Simulation summary

Within DFT (r2SCAN), Zr9C4O2 [P-3c1, #165] is found to have a magnetization of 0.048 T and a spin polarization P at the Fermi energy of -24 %. Within r²SCAN+rVV10, C20H14CuN10O14S4 [P-1, #2] is found to have a magnetization of 0.016 T.